Computed values

Ni2PdPt (R3m, No. 160) by DFT (r2SCAN) => magnetic moment 0.58 μ_B/atom
TaNb3C2 (Pmn21), neutral C vacancy (next to 4 Nb and 2 Ta), 24-atom cell by mBEEF => DOS near EF (about ±0.4 eV) 0.505 states/eV per atom
SnPdSe4 (C2/m, No. 12), As substitutional on Se (As_Se) (next to 2 Pd and 1 Sn), 1-in-24 replacement by PET-OMat-S+D3(BJ) (machine-learned potential) => substitution energy 0.72 eV
CaPtSi (P213) by DFT-PBEsol => DOS near EF (about ±0.4 eV) 0.286 states/eV per atom, shear modulus (VRH average) 18.07 GPa, Young's modulus (Voigt–Reuss–Hill average) 50.79 GPa, second-order elastic constant C11 100.4 GPa, second-order elastic constant C12 84.63 GPa, second-order elastic constant C44 31.11 GPa